Simulation summary

| Compound | Space group | System | Functional | Remark | Electron affinity (EA) [eV] |
|---|---|---|---|---|---|
| orthorhombic Y2CuO4 | Cmce, #64 | (100) facet, half a plane of CuO2 termination above Y, from the bulk band edges | r2SCAN | - | 5.38 |
| botallackite (tribasic copper chloride) | - | (001) facet, Cl termination above H, from the bulk band edges | r2SCAN+rVV10 | - | 4.62 |
| monoclinic lithium manganate (LiMn2O4) | C2/m, #12 | (110) facet, half a plane of Mn termination above Li, from the bulk band edges | r2SCAN+U | - | 3.11 |
| orthorhombic KCdF3 | Pnma | (100) surface, ending in 2 F over K, from the bulk band edges | HSE06 | - | 3.27 |
| cubic Ba2HfSnO6 | Fm-3m, #225 | (110) facet, half a plane of O termination above Ba2HfSnO2, from the bulk band edges | HSE06 | - | 1.54 |
| chalcopyrite zinc germanium dinitride | - | (101) facet, half a plane of N termination above Zn, from the bulk band edges | r2SCAN | - | 4.21 |
| half-Heusler TiIrSb | F-43m, #216 | (110) facet, TiIrSb termination above TiIrSb, from the bulk band edges | HSE06 | - | 3.04 |
| tetragonal BaNd2CoS5 | I4/mcm, #140 | (001) facet, half a plane of S termination above Nd2S, from the bulk band edges | r2SCAN | 4f levels left out | 4.94 |
| Ag2RuO2F4 | C2/m | (110) surface, ending in F over Ag, from the bulk band edges | r2SCAN+rVV10 | - | 5.70 |
| tetragonal Cu2GaAlSe4 | I-42m, #121 | (103) facet, half a plane of Cu termination above Se and Al, from the bulk band edges | r2SCAN | - | 4.38 |
| tetragonal thulium orthophosphate (TmPO4) | I4_1/amd, #141 | (101) facet, Tm termination above 2 O, from the bulk band edges | HSE06 | 4f levels left out | -1.64 |
| orthorhombic CuRhSiS4 | Imma, #74 | (101) facet, Cu termination above 3 S, from the bulk band edges | HSE06 | - | 4.72 |
| rhombohedral La2ZnSnO6 | R-3, #148 | (11-20) facet, 2 O termination above O, from the bulk band edges | HSE06 | - | 2.04 |
| CaLaCrWO6 | Pc | (10-1) surface, ending in half a plane of O over O, CaLaCrW, O, 2 O and 2 O, from the bulk band edges | r2SCAN+U | - | 2.72 |
| monoclinic Sr2ZnBiP | P2_1/m, #11 | (10-1) facet, Bi termination above Sr, from the bulk band edges | r2SCAN+rVV10 | - | 2.84 |
| rhombohedral DyZnPO | R-3m, #166 | (10-14) facet, ZnO termination above P, from the bulk band edges | r2SCAN | 4f levels left out | 2.76 |
| monoclinic AgPd(SO4)2 | C2/m, #12 | (112) facet, O termination above O, from the bulk band edges | r2SCAN | - | 7.22 |
| rhombohedral C12H24INaO6 | R-3, #148 | (01-12) facet, 2 H (out of H3C) termination above H (out of H2C2O), C, C (out of HC), H and NaO2I, from the bulk band edges | r2SCAN+rVV10 | - | 0.04 |
| rhombohedral TlGdTe2 | R-3m, #166 | (10-17) facet, half a plane of Tl termination above Te, from the bulk band edges | r2SCAN+rVV10 | - | 3.15 |
| orthorhombic AuAlTe2 | Ibam, #72 | (010) facet, Te termination above AuAl, from the bulk band edges | r2SCAN+rVV10 | - | 4.03 |
| tetragonal strontium oxyorthosilicate (Sr3SiO5) | I4/mcm, #140 | (100) facet, Sr termination above 2 O, from the bulk band edges | r2SCAN | - | -0.95 |
| half-Heusler yttrium palladium bismuthide | F-43m, #216 | (111) facet, Y termination above Pd, from the bulk band edges | r2SCAN | - | 2.81 |
| orthorhombic Ag2CuF4 | Cmmm, #65 | (201) facet, F termination above Ag2CuF2, from the bulk band edges | HSE06 | - | 4.15 |
| monoclinic RhSi3P3 | P2_1, #4 | (101) facet, Si termination above 2 P, from the bulk band edges | r2SCAN | - | 4.09 |
| trigonal Sr2H3I | P-3m1, #164 | (10-10) facet, half a plane of HI termination above SrH, from the bulk band edges | HSE06 | - | 1.85 |
| orthorhombic AgScSnS4 | Imma, #74 | (011) facet, half a plane of Sn termination above Ag, from the bulk band edges | r2SCAN | - | 5.39 |
| monoclinic La(SO4)Cl | P2_1/c, #14 | (010) facet, La termination above O, from the bulk band edges | r2SCAN | - | 1.78 |
| orthorhombic Ag2SiS3 | Cmc2_1, #36 | (100) facet, AgS termination above SiS, from the bulk band edges | HSE06 | - | 3.89 |
| Bi2ZnF12 | P-1 | (010) surface, ending in half a plane of F over Bi, half a plane of F and Zn, from the bulk band edges | r2SCAN+rVV10 | - | 8.29 |
| tetragonal BaZnPF | P4/nmm, #129 | (102) facet, ZnF termination above Ba, from the bulk band edges | r2SCAN | - | 2.84 |
| Ag2Cu2TeO6 | C2/m | (001) surface, ending in half a plane of Ag over 2 O, from the bulk band edges | HSE06 | - | 2.46 |
| orthorhombic BeGeAsP | I2_12_12_1, #24 | (011) facet, half a plane of As termination above Be, from the bulk band edges | r2SCAN | - | 3.77 |